| Formula | Space group | Method | Result |
|---|---|---|---|
| C16H18Cl2N4 | P-1, #2 | r2SCAN+rVV10 | number of electrons in occupied 2p states per C atom 2.8; barycentre of the filled part of the C 2p band referenced to the valence band edge E_v -5.37 eV; number of electrons in occupied 1s states per H atom 0.7; barycentre of the filled part of the H 1s band referenced to the valence band edge E_v -5.65 eV; number of electrons in occupied 2p states per N atom 3.5; barycentre of the filled part of the N 2p band referenced to the valence band edge E_v -3.88 eV |
| InTaSe2 | P-6m2, #187 | DFT (r2SCAN) | number of electrons in occupied 5s states per In atom 1.4; E_F-referenced center of mass of the occupied In 5s partial DOS -4.46 eV; number of electrons in occupied 5p states per In atom 1.5; number of electrons in occupied 5d states per Ta atom 4.0; E_F-referenced center of mass of the occupied Ta 5d partial DOS -2.81 eV; number of electrons in occupied 4p states per Se atom 4.4 |
| Rb2Hg2ThI6 | C2/m, #12 | r2SCAN+rVV10 | number of electrons in occupied 4p states per Rb atom 6.0; barycentre of the filled part of the Rb 4p band referenced to the valence band edge E_v -10.79 eV; number of electrons in occupied 5d states per Hg atom 10; barycentre of the filled part of the Hg 5d band referenced to the valence band edge E_v -4.70 eV; number of electrons in occupied 6d states per Th atom 2.3; number of electrons in occupied 5f states per Th atom 0.6 |
| LaAgO2 | P63/mmc, #194 | DFT (r2SCAN) | number of electrons in occupied 2p states per O atom 4.8; barycentre of the filled part of the O 2p band referenced to the valence band edge E_v -1.81 eV |
| Er3AmS6 | P21/m, #11 | DFT (r2SCAN) | number of electrons in occupied 5d states per Er atom 1.8; number of electrons in occupied 6d states per Am atom 1.9; number of electrons in occupied 5f states per Am atom 6.4; barycentre of the filled part of the Am 5f band referenced to the valence band edge E_v -0.90 eV; number of electrons in occupied 3p states per S atom 4.7; barycentre of the filled part of the S 3p band referenced to the valence band edge E_v -2.40 eV |
| Sr4GdBiO8 | P2/m, #10 | DFT (r2SCAN) | number of electrons in occupied 5d states per Gd atom 1.3; barycentre of the filled part of the Gd 5d band referenced to the valence band edge E_v -1.70 eV; number of electrons in occupied 4f states per Gd atom 7.1; barycentre of the filled part of the Gd 4f band referenced to the valence band edge E_v -1.68 eV; number of electrons in occupied 6s states per Bi atom 1.1; barycentre of the filled part of the Bi 6s band referenced to the valence band edge E_v -9.62 eV |
| NbAuZnAl | Pmmm, #47 | DFT (r2SCAN) | number of electrons in occupied 3p states per Al atom 2.4; E_F-referenced center of mass of the occupied Al 3p partial DOS -3.62 eV |
| CeHf3N4 | R-3m, #166 | DFT (r2SCAN) | number of electrons in occupied 5d states per Ce atom 2.0; E_F-referenced center of mass of the occupied Ce 5d partial DOS -3.03 eV; number of electrons in occupied 4f states per Ce atom 1.1; E_F-referenced center of mass of the occupied Ce 4f partial DOS -1.06 eV; number of electrons in occupied 5d states per Hf atom 2.3; E_F-referenced center of mass of the occupied Hf 5d partial DOS -4.73 eV |
| Ba3Sc2TaO9 | P-3m1 | DFT (r2SCAN) | number of electrons in occupied 5p states per Ba atom 5.9; E_F-referenced center of mass of the occupied Ba 5p partial DOS -10.42 eV; number of electrons in occupied 3d states per Sc atom 1.2; E_F-referenced center of mass of the occupied Sc 3d partial DOS -2.25 eV; number of electrons in occupied 5d states per Ta atom 2.4; E_F-referenced center of mass of the occupied Ta 5d partial DOS -3.34 eV |
| Rb4PuO5 | I4, #79 | r2SCAN+U | number of electrons in occupied 2p states per O atom 4.8; barycentre of the filled part of the O 2p band referenced to the valence band edge E_v -2.05 eV |
| CsPr(SO4)2 | Pnna | DFT (r2SCAN) | number of electrons in occupied 5p states per Cs atom 6.0; barycentre of the filled part of the Cs 5p band referenced to the valence band edge E_v -5.06 eV; number of electrons in occupied 5d states per Pr atom 1.1; barycentre of the filled part of the Pr 5d band referenced to the valence band edge E_v -3.58 eV; number of electrons in occupied 3p states per S atom 1.2; barycentre of the filled part of the S 3p band referenced to the valence band edge E_v -5.88 eV |
| SrMg2Ag | Cmcm, #63 | DFT (r2SCAN) | number of electrons in occupied 4d states per Ag atom 9.9; E_F-referenced center of mass of the occupied Ag 4d partial DOS -5.25 eV |
| Sc2ZrAg6 | C2/m, #12 | DFT (r2SCAN) | number of electrons in occupied 3d states per Sc atom 1.9; E_F-referenced center of mass of the occupied Sc 3d partial DOS -2.00 eV; number of electrons in occupied 4d states per Zr atom 3.2; E_F-referenced center of mass of the occupied Zr 4d partial DOS -2.34 eV; number of electrons in occupied 4d states per Ag atom 9.7; E_F-referenced center of mass of the occupied Ag 4d partial DOS -5.47 eV |
| K2RhBr2Cl4 | I4/mmm, #139 | r2SCAN+rVV10 | number of electrons in occupied 3p states per K atom 6.0; E_F-referenced center of mass of the occupied K 3p partial DOS -12.06 eV; number of electrons in occupied 4d states per Rh atom 7.5; E_F-referenced center of mass of the occupied Rh 4d partial DOS -2.71 eV; number of electrons in occupied 4p states per Br atom 5.3; E_F-referenced center of mass of the occupied Br 4p partial DOS -1.75 eV |
| La2In8Sn | P4/mmm, #123 | DFT (r2SCAN) | number of electrons in occupied 5d states per La atom 2.5; E_F-referenced center of mass of the occupied La 5d partial DOS -2.17 eV; number of electrons in occupied 4f states per La atom 0.1; E_F-referenced center of mass of the occupied La 4f partial DOS -1.23 eV; number of electrons in occupied 5s states per In atom 1.2; E_F-referenced center of mass of the occupied In 5s partial DOS -5.06 eV |
| MgGeSe2 | P-3m1 | DFT (r2SCAN) | number of electrons in occupied 4s states per Ge atom 2.0; barycentre of the filled part of the Ge 4s band referenced to the valence band edge E_v -6.97 eV; number of electrons in occupied 4p states per Ge atom 1.8; number of electrons in occupied 4p states per Se atom 4.9; barycentre of the filled part of the Se 4p band referenced to the valence band edge E_v -3.03 eV |
| C4H4N2O2 | Pbca, #61 | r2SCAN+rVV10 | number of electrons in occupied 2p states per C atom 2.5; barycentre of the filled part of the C 2p band referenced to the valence band edge E_v -5.09 eV; number of electrons in occupied 1s states per H atom 0.5; barycentre of the filled part of the H 1s band referenced to the valence band edge E_v -5.71 eV; number of electrons in occupied 2p states per O atom 4.7; barycentre of the filled part of the O 2p band referenced to the valence band edge E_v -3.36 eV |
| BaBiAlSe4 | P21/m | r2SCAN+rVV10 | number of electrons in occupied 5p states per Ba atom 6.0; barycentre of the filled part of the Ba 5p band referenced to the valence band edge E_v -12.77 eV; number of electrons in occupied 6s states per Bi atom 2.0; barycentre of the filled part of the Bi 6s band referenced to the valence band edge E_v -10.19 eV; number of electrons in occupied 6p states per Bi atom 2.2; number of electrons in occupied 3p states per Al atom 1.8 |
| Bi4SbS7 | Cm | r2SCAN+rVV10 | number of electrons in occupied 3p states per S atom 4.6; E_F-referenced center of mass of the occupied S 3p partial DOS -3.97 eV |
| dipotassium tungstate | C2/m, #12 | DFT (r2SCAN) | number of electrons in occupied 3p states per K atom 6.0; barycentre of the filled part of the K 3p band referenced to the valence band edge E_v -10.99 eV; number of electrons in occupied 5d states per W atom 3.2; barycentre of the filled part of the W 5d band referenced to the valence band edge E_v -3.07 eV; number of electrons in occupied 2p states per O atom 4.9; barycentre of the filled part of the O 2p band referenced to the valence band edge E_v -1.52 eV |
| FeGaF5 | Immm, #71 | r2SCAN+U | number of electrons in occupied 3d states per Fe atom 6.1; barycentre of the filled part of the Fe 3d band referenced to the valence band edge E_v -3.10 eV; number of electrons in occupied 4s states per Ga atom 0.4; barycentre of the filled part of the Ga 4s band referenced to the valence band edge E_v -8.67 eV; number of electrons in occupied 4p states per Ga atom 0.5; barycentre of the filled part of the Ga 4p band referenced to the valence band edge E_v -6.33 eV |
| CsTl3Te2 | Immm, #71 | r2SCAN+rVV10 | number of electrons in occupied 5p states per Cs atom 5.9; barycentre of the filled part of the Cs 5p band referenced to the valence band edge E_v -9.24 eV; number of electrons in occupied 6s states per Tl atom 1.8; barycentre of the filled part of the Tl 6s band referenced to the valence band edge E_v -5.43 eV; number of electrons in occupied 6p states per Tl atom 1.2; number of electrons in occupied 5s states per Te atom 1.8 |
| SrCeAgSe3 | Cmcm, #63 | r2SCAN+rVV10 | number of electrons in occupied 4d states per Ag atom 9.8; barycentre of the filled part of the Ag 4d band referenced to the valence band edge E_v -4.83 eV; number of electrons in occupied 5d states per Ce atom 1.9; number of electrons in occupied 4f states per Ce atom 1.3; barycentre of the filled part of the Ce 4f band referenced to the valence band edge E_v -0.22 eV; number of electrons in occupied 4p states per Se atom 4.9 |
| C9H5F3Hg | P212121, #19 | r2SCAN+rVV10 | number of electrons in occupied 2p states per F atom 5.1; barycentre of the filled part of the F 2p band referenced to the valence band edge E_v -5.78 eV |
| La3Rh9P2 | P-3m1, #164 | DFT (r2SCAN) | number of electrons in occupied 5d states per La atom 2.1; E_F-referenced center of mass of the occupied La 5d partial DOS -2.61 eV; number of electrons in occupied 4f states per La atom 0.2; E_F-referenced center of mass of the occupied La 4f partial DOS -1.95 eV; number of electrons in occupied 4d states per Rh atom 8.3; E_F-referenced center of mass of the occupied Rh 4d partial DOS -2.28 eV |
| HfZrMoAu | P4mm, #99 | DFT (r2SCAN) | number of electrons in occupied 5d states per Au atom 9.5; E_F-referenced center of mass of the occupied Au 5d partial DOS -5.43 eV |
| CePdP | P63/mmc, #194 | DFT (r2SCAN) | number of electrons in occupied 5d states per Ce atom 2.0; E_F-referenced center of mass of the occupied Ce 5d partial DOS -3.32 eV; number of electrons in occupied 4f states per Ce atom 1.2; E_F-referenced center of mass of the occupied Ce 4f partial DOS -0.54 eV; number of electrons in occupied 4d states per Pd atom 9.2; E_F-referenced center of mass of the occupied Pd 4d partial DOS -3.93 eV |
| BaGd2CoO5 | Immm, #71 | r2SCAN+U | number of electrons in occupied 5p states per Ba atom 5.9; barycentre of the filled part of the Ba 5p band referenced to the valence band edge E_v -12.28 eV; number of electrons in occupied 5d states per Gd atom 1.3; barycentre of the filled part of the Gd 5d band referenced to the valence band edge E_v -3.24 eV; number of electrons in occupied 4f states per Gd atom 7.1; barycentre of the filled part of the Gd 4f band referenced to the valence band edge E_v -3.15 eV |
| SrNiAlSi2 | I-4m2 | DFT (r2SCAN) | number of electrons in occupied 3d states per Ni atom 8.9; E_F-referenced center of mass of the occupied Ni 3d partial DOS -1.89 eV; number of electrons in occupied 3p states per Al atom 2.3; E_F-referenced center of mass of the occupied Al 3p partial DOS -4.56 eV; number of electrons in occupied 3p states per Si atom 3.3; E_F-referenced center of mass of the occupied Si 3p partial DOS -3.35 eV |
| Ag4ZnIn7 | P-3m1, #164 | DFT (r2SCAN) | number of electrons in occupied 4d states per Ag atom 9.8; E_F-referenced center of mass of the occupied Ag 4d partial DOS -5.14 eV; number of electrons in occupied 3d states per Zn atom 10; E_F-referenced center of mass of the occupied Zn 3d partial DOS -7.57 eV; number of electrons in occupied 5s states per In atom 1.3; E_F-referenced center of mass of the occupied In 5s partial DOS -5.16 eV |
| Ba4Pd2Si21 | Ama2, #40 | DFT (r2SCAN) | number of electrons in occupied 5p states per Ba atom 6.0; E_F-referenced center of mass of the occupied Ba 5p partial DOS -14.21 eV; number of electrons in occupied 4d states per Pd atom 9.3; E_F-referenced center of mass of the occupied Pd 4d partial DOS -3.61 eV; number of electrons in occupied 3p states per Si atom 2.9; E_F-referenced center of mass of the occupied Si 3p partial DOS -4.04 eV |
| Ba8RhP3I4 | R-3m, #166 | r2SCAN+rVV10 | number of electrons in occupied 5p states per Ba atom 6.0; barycentre of the filled part of the Ba 5p band referenced to the valence band edge E_v -12.76 eV; number of electrons in occupied 4d states per Rh atom 9.2; barycentre of the filled part of the Rh 4d band referenced to the valence band edge E_v -0.41 eV; number of electrons in occupied 3p states per P atom 5.0; barycentre of the filled part of the P 3p band referenced to the valence band edge E_v -0.38 eV |